DFT results

With r²SCAN+D3(BJ), we obtain for a two-dimensional crystal of TiSSe [No. 156] (thickness 1 layer) a formation energy of -1.36 eV/atom.

With DFT (PBE), we obtain for Zn$_{4}$SO$_{3}$ [No. 215] a formation energy of -1.20 eV/atom.

With DFT (PBEsol), we obtain for HfZr2N4 [Imma] (remark: doubtful) a formation energy of -1.71 eV/atom.

Calculations on InAlSO2 [P1] with MACE-MPA-0 (machine-learned potential) yield a formation energy of -1.82 eV/atom.

Calculations on a sheet of BiSbI6 [P312] (1 layer) with PET-MAD-S 1.6+D3(BJ) (machine-learned potential) yield a formation energy of -0.65 eV/atom.

With PBE+D3(BJ), we obtain for Bi$_{2}$O$_{2}$Te [No. 139] (remark: doubtful: it includes the strain energy of another functional's geometry) a formation energy of -0.99 eV/atom.

Calculations on Cd$_{2}$H$_{3}$F [No. 224] with DFT (PBE) (remark: doubtful: it includes the strain energy of another functional's geometry) yield a formation energy of -0.12 eV/atom.

Calculations on 1T-HfSe$_{2}$ with PET-OMAD-S+D3(BJ) (machine-learned potential) yield a formation energy of -1.30 eV/atom.